First-principles data

Within DFT-PBEsol, Ca2LaCu (P4mm) is found to have a formation energy of 0.0 eV/atom. Ta3ZrW2 (P4/mmm) was studied in vdW-DF3-opt1, where its volume equals 18 Å³/atom. Within hybrid DFT (HSE06), tetragonal Ba$_2$HfS$_2$Se$_2$ (I4/mmm) ((001) plane strained biaxially by -1.2%) is found to have a calculated smallest direct gap of 1.390 eV, an energy relative to the unstrained cell of 3.808 meV/atom and a mean in-plane stress, positive in tension of -1.815 GPa. Within SOGGA, YRuIrGa2 (I-4m2) is found to have a formation energy of -0.5 eV/atom. Ni4TeS3 (Pm) (+1.5% uniaxial strain along [100], other dimensions held) was studied in rVV10, where its lowest optical phonon at the zone centre (negative if imaginary) equals 70.38 cm⁻¹. Rb3KCu4O4 (Imm2) was studied in r2SCAN+D4 (remark: doubtful), where its hole mass (harmonic mean over directions) equals 0.748 m_e. Within PET-MAD-S 1.6 (machine-learned potential), tetragonal Al$_2$SSn (I$\bar{4}$2d) is found to have a formation energy of -0.3 eV/atom. Within DFT-PBEsol, orthorhombic CuKS (Cmcm) is found to have a calculated band gap of 1.7 eV. Sc3Te2Se (P-3m1) (-4.5% uniaxial strain along [0001]) was studied in sX-LDA, where its calculated band gap equals 0.0 eV. Within PET-OMat-S (machine-learned potential), orthorhombic B$_2$NbTa (Pmc2$_1$) (remark: without LO-TO splitting) is found to have a highest zone-center phonon frequency of 629 cm-1. ZrTiGe2Si2 (C2) was studied in PET-OMAD-S (machine-learned potential), where its shear modulus (Hill average) equals 84.02 GPa, its Young's modulus (Hill average) equals 204.4 GPa, its Poisson's ratio (Hill average) equals 0.216, its longitudinal speed of sound in a polycrystal equals 6.251 km/s, its transverse speed of sound in a polycrystal equals 3.760 km/s and its elastic Debye temperature equals 492.8 K. Within DFT-PBEsol, Ba3SrCa4Sb4 (Amm2) is found to have a shear modulus (Hill average) of 21.99 GPa, a Young's modulus (Hill average) of 53.90 GPa, a highest zone-centre vibration of the computed cell of 221.0 cm⁻¹, an energy of mixing from SrCaSb and BaCaSb in the I4/mmm structure of 3.785 meV/atom, a Poisson's ratio (Hill average) of 0.226 and a longitudinal speed of sound in a polycrystal of 3.723 km/s.